Q: What does DFT-PBEsol give for InAg7O4 [P2/m]?
A: The Ag-site bond length averaged over the 2 nearest neighbours is 2.074 Å.